Calculated properties

The etch step Br2(g) → Br (held as an anion, near the surface but with no covalent bond to it) + Br (on a further Ge and a further Ge), with the surface's Ge-Ge parted (the first reaction of Br2 near the Ge-Ge back bond of (*Ge)2GeBr2; once the site has reacted with 1 HBr) on H-terminated Ge(100)-(2×1) (one H per dimer atom) (1.28 nm² supercell) was studied in transition-state theory on rev-vdW-DF2//r²SCAN+rVV10 (remark: r2SCAN+rVV10 missed its lab check on barriers; another bond may react more easily), where its log10 of the reaction rate per free site in s⁻¹ from the gas phase at 1 Torr and 250 °C equals 4.0, its log10 of the reaction rate per free site in s⁻¹ from the gas phase at 1 Torr and 600 °C equals 3.3, its log10 of the forward rate constant (s⁻¹) at 25 °C, starting from the adsorbed reactant equals 7.7, its log10 of the forward rate constant (s⁻¹) at 250 °C, starting from the adsorbed reactant equals 9.6 and its log10 of the forward rate constant (s⁻¹) at 600 °C, starting from the adsorbed reactant equals 10.6.

Within transition-state theory on r²SCAN+rVV10, the etch step (*N)SiCl3 + Cl2(g) → *NCl + SiCl4(g) (Cl2 breaking the last Si-N back bond; once the site has reacted with 2 HCl) on (0001)-oriented β-Si3N4 capped with Cl and NH at respective areal densities of 6.0 and 6.0 per nm² (1.50 nm² supercell) (remark: this method missed its lab check on barriers; a lower path may exist; includes the strain of a crowded layer) is found to have a log10 of the reaction rate per free site in s⁻¹ from the gas phase at 1 Torr and 25 °C of -28.7, a log10 of the reaction rate per free site in s⁻¹ from the gas phase at 1 Torr and 250 °C of -15.4, a log10 of the reaction rate per free site in s⁻¹ from the gas phase at 1 Torr and 600 °C of -8.2, a log10 of the forward rate constant (s⁻¹) at 25 °C, starting from the adsorbed reactant of -22.5 and a log10 of the forward rate constant (s⁻¹) at 250 °C, starting from the adsorbed reactant of -7.9.

The etch step (*O)SiF3 + H(g) → *O• + SiHF3(g) (H• breaking the last Si-O back bond, from the Si side; once the site has reacted with 2 HF) on a-SiO2 with 4.1 F/nm² (Si site with initial d(Si–F) = 1.56, 1.57, 1.57 Å and d(Si–O) = 1.60 Å, 1.45 nm² supercell) was studied in transition-state theory on ωB97M-V//r²SCAN+rVV10 with a CCSD(T) cluster correction (remark: this method missed its lab check on barriers; one patch of a glass that a learned potential made; one site of one small amorphous model; other bonds change too; semilocal DFT tends to lower or remove radicals' barriers; the products lie above the transition state; the surface is metastable, as it has a lower form), where its log10 of the reaction rate per free site (s⁻¹) from the gas at 1 Torr and 25 °C equals -34.2, its log10 of the reaction rate per free site (s⁻¹) from the gas at 1 Torr and 250 °C equals -17.3 and its log10 of the reaction rate per free site (s⁻¹) from the gas at 1 Torr and 600 °C equals -8.4.